{"formula": "amorphous La0.7Sc0.3O1.5 deposited on 4H-SiC", "xc": "r2SCAN with hybrid band edges", "remark": "a learned potential made the glass; this method failed a lab check: barrier for electrons", "electron barrier [eV]": 0.211}
{"formula": "W (110) on an Y2Si2O7 (111) substrate", "xc": "r2SCAN+rVV10 with HSE06 band edges", "remark": "the interface didn't stay intact", "electron barrier [eV]": 1.98}
{"formula": "film of ErPt2 on diamond (110)", "xc": "r2SCAN with HSE06 band edges", "remark": "this method failed its lab check; 4f levels left out", "electron barrier [eV]": 4.11, "hole barrier [eV]": 1.19}
{"formula": "Fe (110) on a bixbyite-type In2O3 (110) substrate", "xc": "r2SCAN+rVV10 with HSE06 band edges", "electron barrier [eV]": -0.42}
{"formula": "film of Sn4As3 on AlGaN2 (0001)", "xc": "r2SCAN with HSE06 band edges", "remark": "this method failed its lab check", "electron barrier [eV]": 1.10, "hole barrier [eV]": 3.09}
{"formula": "film of Zr5Pb3 on 3C-SiC (110)", "xc": "r2SCAN with HSE06 band edges", "remark": "this method failed its lab check", "electron barrier [eV]": 0.60, "hole barrier [eV]": 1.62}
{"formula": "film of ScNi2Ga on AlN (000-1)", "xc": "r2SCAN with HSE06 band edges", "remark": "this method failed its lab check", "electron barrier [eV]": 1.80, "hole barrier [eV]": 3.81}
{"formula": "hexagonal TaB2 (0001) on a tetragonal SnO (001) substrate", "xc": "r2SCAN+rVV10 with HSE06 band edges", "remark": "this method failed a lab check: a barrier's change between two metals on one substrate", "electron barrier [eV]": -0.08, "hole barrier [eV]": 0.32}